Calculated properties

Crystal & Space group & Functional & Remark & top zone-centre optical mode [cm⁻¹] \\
\hline
Sc4GaC2Sb & P-6m2 & MACE-MPA-0 (machine-learned potential) & without LO-TO splitting & 442 \\